Computed values

When zircon-type scandium(III) phosphate is calculated with a calculation of effective masses (r2SCAN on HSE06's structure, without spin-orbit coupling), the holes' distance to the next band at their edge is 0.56 eV.

When Ti7MgLa10O30 in P3 is calculated with DFT-HSE06, the calculated least direct gap is 4.12 eV, the density is 6.28 g/cm³ and the energy above competing phases is 31 meV/atom.

When Ga3CrMg2 in Amm2 is calculated with DFT-r2SCAN, the largest atomic moment is 3.25 μB, the magnetisation is 0.00 T, the size of the spin polarisation at Fermi level is 0.00 % and the lead of parallel spins over the best other order is -297 meV per magnetic atom.

We ran the Boltzmann equation for a metal (on r2SCAN's electron-phonon coupling, with PBEsol's spin-orbit correction) on Ca2PtGe3 in P6/mmm (spin-orbit: if heavy) and found that its phonon-limited resistivity at 300 K is 41.92 μΩ cm, its phonon-limited resistivity at 300 K along the best direction in r2SCAN, with any correction for spin-orbit coupling is 32.68 μΩ cm, its ratio of the highest to the lowest resistivity by direction in r2SCAN, with any correction for spin-orbit coupling is 1.49, its mean free path of electrons at 300 K in r2SCAN, with any correction for spin-orbit coupling is 9.6 nm, its Drude lifetime of the electrons at 300 K in r2SCAN, with any correction for spin-orbit coupling is 13.3 fs and its resistivity at 300 K of a square wire 8 nm wide in r2SCAN, with any correction for spin-orbit coupling is 47.1 μΩ cm.

When HfZr4N5 in I4/m is calculated with DFT-r2SCAN, the energy of formation is -1.93 eV/atom.

When SnInTe2 in R-3m is calculated with r2SCAN+rVV10, from the Fermi surface, the mean plasma frequency is 4.70 eV.

When WVTa in Imma is calculated with r2SCAN+rVV10, the bulk modulus is 248 GPa.

In experiments on BeTe (F-43m), the electronic permittivity is 7 (zinc blende, 298 K, infrared reflection). When BeTe in F-43m is calculated with DFT-r2SCAN, the electronic permittivity by r2SCAN is 6.90.